Computed values

With HSEsol, we obtain for a nanosheet of TiSeTe (remark: doubtful) an electron affinity χ of 5.00 eV.